r2SCANh predicts that Bi$_{8}$Ga$_{16}$MoS$_{31}$ [P1] has a volume of 25 A^3/atom.
r²SCAN predicts that Pd$_{6}$PbBi [P4/mmm] has a B$_{0}$ of 143 GPa.
r2SCAN+D4 gives γ-platinum dibismuthide a B$_{0}$ of 52 GPa.
r²SCAN gives YScS2 [R-3m] a density of 4.24 g cm⁻³, an E$_{compound}$ − E$_{competing}$ phases of 20 meV/atom, an E$_{coh}$ per atom of 5.67 eV per atom and a N(E$_{F}$) of 0.49 per eV per atom.
r²SCAN gives the (010) surface plane of TlAg$_{7}$Cd$_{16}$Ga$_{8}$S$_{32}$ [Cm] (remark: perhaps lowered by a distortion) a surface energy per unit area of 0.6 J/m².
r²SCAN predicts that CaBeO2 [I-42d] has a volume of 10 A^3/atom.
r2SCAN+U gives inverse spinel nickel gallium oxide [Imma] a magnetization M of 0.0 μ_B/atom.
r2SCAN+rVV10 predicts that La$_{3}$Pt$_{8}$Ga$_{3}$ [C2/m] has an enthalpy of formation of -1.0 eV per atom.
r2SCAN+rVV10 predicts that Sc$_{3}$AsTe$_{3}$ [P2$_{1}$/m] has a volume of 27 A^3/atom.
RPBE gives the (11-20) surface plane of MnPtAl [P6$_{3}$/mmc] (slab: large) a RPBE adsorption energy of O of -1.217 eV.
r2SCAN+rVV10 gives K$_{2}$Pb(SeO$_{4}$)$_{2}$ [R-3m] a density of 4.91 g cm⁻³, an E$_{compound}$ − E$_{competing}$ phases of -30 meV/atom and an E$_{coh}$ per atom of 3.94 eV per atom.
r²SCAN predicts that NaW$_{2}$O$_{6}$ [Fm-3m] has an enthalpy of formation of -2.3 eV per atom.
r²SCAN predicts that the (110) surface plane of ZrVSn [I4/mmm] has a work function of 4.0 eV.
r²SCAN predicts that the (01-12) surface plane of Mg$_{2}$PdCu$_{3}$ [R-3m] has a work function of 4.0 eV.
r2SCAN+U predicts that Cu16FeIn7O32 [C2] has a magnetization M of 0.0 μ_B/atom.
band alignment in G0W0 (on r2SCAN's bands) predicts that the (10-11) surface plane of SrBi$_{2}$O$_{6}$ [P-31m] has a G0W0 ionization potential of 8.67 eV and an electron affinity χ at the G_0W_0 level of 5.56 eV.
r²SCAN gives Tb$_{4}$TeS$_{3}$ [P6$_{3}$/mmc] an area fraction of {0001} facets in the Wulff shape of 5.6 %.
r²SCAN predicts that HfPtGa [P-62c] has an elastic shear modulus of 88 GPa and a modulus of elasticity of 226 GPa.
r2SCAN+rVV10 predicts that Ba2MgCl6 [P21/c] has a magnetization M of 0.0 μ_B/atom.
r²SCAN predicts that Hf$_{2}$CH$_{2}$ [P-3m1] has a magnetization M of 0.0 μ_B/atom.
r²SCAN predicts that CaLaFeTiO$_{6}$ [Pc] has a calculated smallest valence-to-conduction band separation at the same k-point of 1.77 eV.
r2SCAN+rVV10 gives the (40-1) surface plane of Cu$_{2}$TiTe$_{3}$ [C2/m] a surface energy per unit area of 0.4 J/m².
HSE06 gives K3AlF6 [Fm-3m] a calculated electronic band gap of 8.8 eV.
r²SCAN predicts that the (110) surface plane of Ta$_{5}$W$_{4}$ [I4/mmm] has a work function of 4.9 eV.
r²SCAN gives the (11-22) surface plane of Y$_{3}$Sc$_{2}$Ge$_{3}$ [P6$_{3}$/mcm] a surface energy per unit area of 1.3 J/m².
PBEsol predicts that Zr$_{5}$RuSb$_{2}$ [I4/mcm] has a density of 7.94 g cm⁻³, an E$_{compound}$ − E$_{competing}$ phases of 67 meV/atom and a N(E$_{F}$) of 1.24 per eV per atom.
r²SCAN gives HfBr [R-3m] an enthalpy of formation of -1.1 eV per atom.
r²SCAN gives ZrTiIr [Pnma] an enthalpy of formation of -0.8 eV per atom.
HSE06 predicts that BaSb$_{2}$O(BO$_{3}$)$_{2}$ [P6$_{3}$/m] has a calculated electronic band gap of 3.9 eV.
rev-vdW-DF2 predicts that ScAsTe4 [Pmn21] (no spin) has a volume of 31 A^3/atom.
r²SCAN predicts that the (221) surface of L12 Cu3Au [Pm-3m] has a surface energy per unit area of 1.5 J/m².
r²SCAN predicts that the (231) surface plane of TmAu$_{4}$ [I4/m] has a surface energy per unit area of 1.2 J/m².